DFT results

## pristine Ru(0001), tricarbonyl(trimethylenemethane)ruthenium adsorbed on a full inhibitor layer of 1,3-dimethylimidazol-2-ylidene (bound by IMe → C5H7N2* + ½ H2; 3.8 per nm²), surface cell area 1.57 nm²
transition-state theory on r2SCAN+rVV10 results
remark: not checked against measurements; with estimated vibrations
lg(k_des/s⁻¹), molecular desorption, T = 150 °C: 12.4